Simulation summary

1. wurtzite gallium mononitride (No. 186), Pd(Ga) defect, charge 0, spin 3/2, about C3v symmetry, nucleus: Ga with 4 N at 1.95 to 1.96 Å, 5.18 Å from the atom with the most spin: r²SCAN on HSE06 geometries (remark: the isotropic part lacks core polarization; in a test radical the isotropic part was over 25% off the all-electron value) isotropic hf interaction constant a of ⁶⁹Ga -1.90 MHz, axial hyperfine coupling constant b of ⁶⁹Ga (with A∥ = a + 2b) 0.14 MHz